LiCdPO4 (Pna21, orthorhombic) | r2SCAN | dω/dP of the highest-frequency phonon: 3.4 cm-1/GPa | mode Grüneisen parameter γ of the highest optical phonon: 0.23 | bulk modulus: 77 GPa
D024 HfPt3, conduction-band electrons | HSE06 with spin–orbit coupling | thermopower at 600 K for a doping level of 1e+18 cm⁻³: -2 uV/K | thermopower at 600 K for a doping level of 1e+19 cm⁻³: -2 uV/K | thermopower at 600 K for a doping level of 1e+20 cm⁻³: -4 uV/K | thermopower at 600 K for a doping level of 1e+21 cm⁻³: -14 uV/K